DFT results

We ran r²SCAN+rVV10 on a-Te₅₉Se₃₀Sb₁₁ (remark: a learned potential made the glass) and found that its harmonic heat capacity (100 K) is 0.183 J/(g K), its harmonic heat capacity (150 K) is 0.202 J/(g K), its harmonic heat capacity (200 K) is 0.210 J/(g K), its harmonic heat capacity (250 K) is 0.214 J/(g K), its harmonic heat capacity (300 K) is 0.216 J/(g K) and its harmonic heat capacity (400 K) is 0.219 J/(g K).
When amorphous Fe72Co15B13 is calculated with r2SCAN meta-GGA (remark: a learned potential made the glass), the harmonic heat capacity (500 K) is 0.471 J/(g K) and the harmonic heat capacity (600 K) is 0.478 J/(g K).
When a-Al₂O₃-Nb₂O₅-TiO₂ (molar ratio 43.5:30.4:26.1) is calculated with r²SCAN+rVV10 (remark: a learned potential made the glass), the harmonic heat capacity (500 K) is 0.744 J/(g K) and the harmonic heat capacity (600 K) is 0.777 J/(g K).
When B₄₀Mo₃₄W₁₆Ti₁₀ amorphous alloy is calculated with r2SCAN meta-GGA (remark: a learned potential made the glass), the harmonic heat capacity (100 K) is 0.134 J/(g K), the harmonic heat capacity (150 K) is 0.190 J/(g K), the harmonic heat capacity (200 K) is 0.229 J/(g K), the harmonic heat capacity (250 K) is 0.257 J/(g K), the harmonic heat capacity (300 K) is 0.278 J/(g K) and the harmonic heat capacity (400 K) is 0.304 J/(g K).
We ran r²SCAN+rVV10 on a-Ta₂O₅-Nb₂O₅-ZrO₂-Ga₂O₃ (molar ratio 53.6:20:18.2:8.2) (remark: a learned potential made the glass) and found that its harmonic heat capacity (100 K) is 0.147 J/(g K), its harmonic heat capacity (150 K) is 0.218 J/(g K), its harmonic heat capacity (200 K) is 0.272 J/(g K), its harmonic heat capacity (250 K) is 0.313 J/(g K), its harmonic heat capacity (300 K) is 0.344 J/(g K) and its harmonic heat capacity (400 K) is 0.384 J/(g K).
We ran r²SCAN+rVV10 on amorphous Ge25Ga8Te67 (remark: a learned potential made the glass) and found that its harmonic heat capacity (500 K) is 0.226 J/(g K) and its harmonic heat capacity (600 K) is 0.227 J/(g K).
When amorphous SiO₂-doped Ta₂O₅ (18.2 mol% SiO₂) is calculated with r²SCAN+rVV10 (remark: a learned potential made the glass), the harmonic heat capacity (100 K) is 0.132 J/(g K), the harmonic heat capacity (150 K) is 0.193 J/(g K), the harmonic heat capacity (200 K) is 0.240 J/(g K), the harmonic heat capacity (250 K) is 0.277 J/(g K), the harmonic heat capacity (300 K) is 0.305 J/(g K) and the harmonic heat capacity (400 K) is 0.343 J/(g K).
We ran r²SCAN+rVV10 on a-TiO₂-Nb₂O₅-SiO₂ (molar ratio 82.2:11.1:6.7) (remark: a learned potential made the glass) and found that its harmonic heat capacity (100 K) is 0.228 J/(g K), its harmonic heat capacity (150 K) is 0.367 J/(g K), its harmonic heat capacity (200 K) is 0.477 J/(g K), its harmonic heat capacity (250 K) is 0.561 J/(g K), its harmonic heat capacity (300 K) is 0.624 J/(g K) and its harmonic heat capacity (400 K) is 0.707 J/(g K).
We ran r²SCAN+rVV10 on a-In₂O₃-WO₃-Al₂O₃ (molar ratio 62.4:29.1:8.5) (remark: a learned potential made the glass) and found that its harmonic heat capacity (100 K) is 0.162 J/(g K), its harmonic heat capacity (150 K) is 0.234 J/(g K), its harmonic heat capacity (200 K) is 0.289 J/(g K), its harmonic heat capacity (250 K) is 0.330 J/(g K), its harmonic heat capacity (300 K) is 0.360 J/(g K) and its harmonic heat capacity (400 K) is 0.398 J/(g K).
When a-S₄₃Te₄₃As₇Ge₇ is calculated with r²SCAN+rVV10 (remark: a learned potential made the glass), the harmonic heat capacity (500 K) is 0.307 J/(g K) and the harmonic heat capacity (600 K) is 0.310 J/(g K).
When Fe₈₃B₁₂P₅ amorphous alloy is calculated with r2SCAN meta-GGA (remark: a learned potential made the glass), the harmonic heat capacity (100 K) is 0.241 J/(g K), the harmonic heat capacity (150 K) is 0.337 J/(g K), the harmonic heat capacity (200 K) is 0.392 J/(g K), the harmonic heat capacity (250 K) is 0.426 J/(g K), the harmonic heat capacity (300 K) is 0.447 J/(g K) and the harmonic heat capacity (400 K) is 0.472 J/(g K).
We ran r²SCAN+rVV10 on a-Zr₀.₆₇Si₀.₃₃O₁.₄₁N₀.₄ (remark: a learned potential made the glass) and found that its harmonic heat capacity (500 K) is 0.607 J/(g K) and its harmonic heat capacity (600 K) is 0.634 J/(g K).
When a-TiO₂-Al₂O₃ (molar ratio 75.8:24.2) is calculated with r²SCAN+rVV10 (remark: a learned potential made the glass), the harmonic heat capacity (500 K) is 0.877 J/(g K) and the harmonic heat capacity (600 K) is 0.915 J/(g K).
We ran r²SCAN+rVV10 on amorphous As45Ge25Se30 (remark: a learned potential made the glass) and found that its harmonic heat capacity (500 K) is 0.323 J/(g K) and its harmonic heat capacity (600 K) is 0.325 J/(g K).
We ran r2SCAN meta-GGA on Zr₇₉B₁₃Si₈ amorphous alloy (remark: a learned potential made the glass) and found that its harmonic heat capacity (500 K) is 0.318 J/(g K) and its harmonic heat capacity (600 K) is 0.321 J/(g K).
When a-Si₀.₅Al₀.₃₅Sr₀.₁₅O₁.₄₁N₀.₁₇ is calculated with r²SCAN+rVV10 (remark: a learned potential made the glass), the harmonic heat capacity (500 K) is 0.848 J/(g K) and the harmonic heat capacity (600 K) is 0.898 J/(g K).